Pb2Se2SnTe [P3m1, no. 156] / CAM-B3LYP (remark: doubtful: it relaxed to a cell whose proportions differ from the given one's by over 8%) / calculated smallest direct gap 3.182 eV
Ge2Ti2VZr [P-4m2, no. 115], -1.5% (001) biaxial strain / HSE06 / density of states within about 0.2 eV of the Fermi level 0.626 states/eV per atom / energy relative to the unstrained cell 6.615 meV/atom / mean in-plane stress, positive in tension -4.360 GPa